First-principles data

When AlHBr2(a) → AlBr2(a) + H(a) on the Al-terminated (110) face of Al3Ti is calculated with rev-vdW-DF2, the breaking Al-H bond distance at the TS is 2.84 Å, the rigid-slab imaginary frequency at the first-order saddle point, given as a positive number is 482 1/cm, the net Bader charge on the adsorbate in the activated complex is -1.44 e and the zero-point energy correction to the forward activation energy is -0.07 eV. When the reaction AlH3Cl* → AlH2Cl* + H* on Al-terminated Al3Ta(110) is calculated with rev-vdW-DF2, the breaking Al-H bond distance at the TS is 3.11 Å, the rigid-slab imaginary frequency at the first-order saddle point, given as a positive number is 255 1/cm, the net Bader charge on the adsorbate in the activated complex is -1.64 e and the zero-point energy correction to the forward activation energy is -0.02 eV.